DFT results

Q: What does DFT (PBEsol) give for Nb<sub>2</sub>WHfO<sub>8</sub> [C2/m] (fixed Nb<sub>2</sub>WVO<sub>8</sub> cell)?
A: The electronic density of states near the Fermi level (within about 0.4 eV) is 0.490 states/eV per atom.

Task: estimate the r²SCAN+rVV10 result for Ba<sub>2</sub>HgSnH<sub>8</sub> [P4mm].
Answer: electronic density of states near the Fermi level (within about 0.4 eV) 0.091 states/eV per atom